a-InGeZnAlOx (In:Ge:Zn:Al = 53:22:13:12) by r²SCAN+rVV10 (remark: a learned potential made the glass) => high-frequency dielectric constant 3.86, static permittivity εs 12.3
amorphous Ni54Ti27Zr19 by r2SCAN (remark: a learned potential made the glass) => isochoric specific heat capacity from harmonic phonons at 500 K 0.393 J/g·K, isochoric specific heat capacity from harmonic phonons at 600 K 0.396 J/g·K
a-Ge–Si–Te (21 at.% Ge, 40 at.% Si and 39 at.% Te) by r²SCAN+rVV10 (remark: a learned potential made the glass; its conductivities tend to be high) => Cahill-Pohl minimum thermal conductivity at 300 K 0.41 W/(m·K), Cahill–Pohl κ_min in the high-temperature limit 0.42 W/(m·K), longitudinal acoustic (LA) sound velocity vLA 3.30 km/s, transverse elastic wave velocity 1.89 km/s
a-Si-Y-O-N (cation ratio Si:Y = 69:31, N/(N+O) = 0.2) by r²SCAN+rVV10 (remark: a learned potential made the glass) => high-frequency dielectric constant 3.13, static permittivity εs 9.15
a-TaO (atomic ratio Ta:O = 28.6:71.4), C at an interstitial site, arithmetic mean over sites by HSE06 (remark: this method failed its lab check; a learned potential made the glass) => (-2/-4) charge transition level above the VBM 3.96 eV, (-2/-4) charge transition level below the CBM 0.93 eV, (+2/-1) charge transition level above the VBM 3.85 eV, (+2/-1) charge transition level below the CBM 1.03 eV, (+1/-2) charge transition level above the VBM 3.76 eV, (+1/-2) charge transition level below the CBM 1.12 eV
a-Ge–As–Se (25 at.% Ge, 31 at.% As and 44 at.% Se) by r²SCAN+rVV10 (remark: a learned potential made the glass) => high-frequency dielectric constant 9.42, static permittivity εs 13.8
amorphous aluminum zirconium tantalum oxide (Zr/(Al+Zr+Ta) = 0.13, Ta/(Al+Zr+Ta) = 0.05) by r²SCAN+rVV10 (remark: a learned potential made the glass) => high-frequency dielectric constant 3.23, static permittivity εs 10.9
amorphous silicon magnesium aluminum oxide (Mg/(Si+Mg+Al) = 0.13, Al/(Si+Mg+Al) = 0.08) by r²SCAN+rVV10 (remark: a learned potential made the glass; this method failed its lab check; its conductivities tend to be low) => κ at 300 K in the Allen-Feldman model 0.992 W/(m·K), thermal diffusivity α at 300 K 0.536 mm²/s
a-AlSiYOx (Al:Si:Y = 57:33:10) by r²SCAN+rVV10 (remark: a learned potential made the glass) => isochoric specific heat capacity from harmonic phonons at 500 K 0.903 J/g·K, isochoric specific heat capacity from harmonic phonons at 600 K 0.953 J/g·K
amorphous Ga28Ge28Se44 by r²SCAN+rVV10 (remark: a learned potential made the glass; this method failed its lab check; its conductivities tend to be low) => kAF (T = 600 K) 0.257 W/(m·K)
a-C:H (22 at.% H, 2.661 g/cm3) by r²SCAN+rVV10 (remark: a learned potential made the glass; the glass is under strong stress; this method failed its lab check; its conductivities tend to be low) => κ at 300 K in the Allen-Feldman model 1.87 W/(m·K), thermal diffusivity α at 300 K 0.966 mm²/s
amorphous Fe65B24Ni11 by r2SCAN (remark: a learned potential made the glass) => isochoric specific heat capacity from harmonic phonons at 100 K 0.232 J/g·K, isochoric specific heat capacity from harmonic phonons at 150 K 0.335 J/g·K, isochoric specific heat capacity from harmonic phonons at 200 K 0.400 J/g·K, isochoric specific heat capacity from harmonic phonons at 250 K 0.441 J/g·K, isochoric specific heat capacity from harmonic phonons at 300 K 0.468 J/g·K, isochoric specific heat capacity from harmonic phonons at 400 K 0.500 J/g·K
a-ZnInSnGaOx (Zn:In:Sn:Ga = 40:28:25:7) by r²SCAN+rVV10 (remark: a learned potential made the glass) => high-frequency dielectric constant 4.32, static permittivity εs 14.1
amorphous tantalum niobium oxide (Ta0.77Nb0.23O2.5) by r2SCAN (remark: a learned potential made the glass) => ε(0) 20.389
a-C:H (6 at.% H, 3.468 g/cm3) by r²SCAN+rVV10 (remark: a learned potential made the glass; the glass is under strong stress; this method failed its lab check; its conductivities tend to be low) => κ at 300 K in the Allen-Feldman model 2.65 W/(m·K), thermal diffusivity α at 300 K 1.37 mm²/s
amorphous hafnium zirconium titanium oxide (Hf0.53Zr0.34Ti0.13O2) by r²SCAN with HSE06's shift (remark: a learned potential made the glass) => calculated optical band gap (Tauc) 4.519 eV, n at 633 nm 2.157